Computed values

Ta2SnTe4 (space group Imm2, orthorhombic) by MS2 -> D(E) averaged from about 0.2 eV below to about 0.2 eV above EF 0.335 states/eV per atom
Hf5Ga2Ge3 (space group R-3m) by MACE-MPA-0 (machine-learned potential) (remark: without LO-TO splitting) -> highest optical phonon frequency at Γ 211 1/cm
TbMnSb2 (space group P4/nmm, tetragonal), -1.2% (001) biaxial strain by PET-OMat-S (machine-learned potential) -> volume 23.7 Å³/atom
ZrGe2 (space group P6_222, hexagonal), keeping the TiGe2 lattice by PBEsol -> D(E) averaged from about 0.2 eV below to about 0.2 eV above EF 0.399 states/eV per atom